Compound & Symmetry & Case & Method & Remark & Result & lab value \\
\hline
CO$_2$-I & - & at 4 gigapascals & DD-RSH-CAM & - & calculated direct gap E$_g$,dir 12.44 eV & - \\
BaBi2O4 & C2/m & at 6 GPa & MACE-MPA-0+D3(BJ) (machine-learned potential) & without LO-TO splitting & highest-frequency Γ mode without LO–TO splitting 649 cm-1 & - \\
ZrHfO$_4$ & Cmmm & +1.5% biaxial (100) strain at constant perpendicular cell length & DFT (PBEsol) & - & calculated band-gap energy 3.59 eV & - \\
GaPtCa & P6$_3$/mmc & - & vdW-DF2 & - & D(E) averaged from about 0.2 eV below to about 0.2 eV above E$_F$ 0.662 states/eV per atom & - \\
V$_3$TiC$_4$ & Pm$\bar{3}$m & - & PET-OMAD-S (machine-learned potential) & - & E$_{form}$ -0.63 eV/atom & - \\
Al$_2$Cu$_2$Se$_3$Te & C2 & - & DFT (PBEsol) & doubtful & static dielectric constant 10.8 & - \\
Nb2WB6 & R-3m & on the lattice of Mo2WB6 & DFT (r2SCAN) & - & lowest q = 0 optical phonon frequency ν$_{opt}$ (minus sign if imaginary) 104.5 cm-1 & - \\
HgCu$_2$Sr$_2$O$_2$Se$_2$ & I4/mmm & - & DFT (r2SCAN) & - & calculated band-gap energy 0.00 eV & - \\
Cu3Au-type MnNi$_3$ & - & - & MGGAC & - & magnetic moment per atom 1.40 μB per atom & saturation moment per atom = 1.02 μB (Cu3Au type (L1_2)) \\
Be2CdZn3Te6 & P3m1 & +3% shear strain between [1-100] and [11-20] & DFT (PBEsol) & without LO-TO splitting & highest-frequency Γ mode without LO–TO splitting 482 cm-1 & - \\
Ir$_2$Pt & P$\bar{3}$m1 & - & OFR2 & - & average volume per atom 14.5 Å³ per atom & - \\
YPt2Al & P63/mmc & - & PET-OMat-S (machine-learned potential) & - & elastic modulus C$_{44}$ 49.14 GPa; ν$_{VRH}$ 0.326; longitudinal sound velocity v$_l$ (polycrystalline) 4.155 km s⁻¹; transverse elastic wave velocity in the polycrystal 2.114 km s⁻¹; Debye temperature from elastic wave velocities 264.5 K & - \\